Calculated properties

crystal & case & method & remark & Ni 2p3/2 XPS peak position on a Fermi-referenced binding-energy scale calibrated with one measured line [eV] & Ni 2p3/2 binding energy shift relative to the substrate peak [eV] \\
\hline
clean NiAl(110) & surface Ni atom (bonded to 6 Al and 3 Ni, and to N of the adsorbate; 0.1 Å below the adsorbate-free surface's top heavy atom) beside intact adsorbed N2O, surface concentration Γ = 1.08 nm⁻² & RPBE ΔSCF on r2SCAN+rVV10 geometries & its lab check passed, but had no case like this; at best metastable, as a reacted form is lower & 852.63 & -0.25 \\